First-principles data

We ran r²SCAN on CsGaSe<sub>2</sub> in #5 (remark: doubtful) and found that its hole effective mass m<sub>h</sub>* harmonically averaged over directions is 1.649 m₀. We ran SCAN+rVV10 on LiZrRuAs in #216 and found that its hole effective mass m<sub>h</sub>* harmonically averaged over directions is 0.607 m₀. We ran mBJ on SrIn<sub>2</sub>SnO<sub>6</sub> in #146 (remark: doubtful) and found that its hole effective mass m<sub>h</sub>* harmonically averaged over directions is 3.923 m₀. We ran r²SCAN+SOC on Hg<sub>2</sub>SiS<sub>4</sub> in #121 and found that its hole effective mass m<sub>h</sub>* harmonically averaged over directions is 0.739 m₀.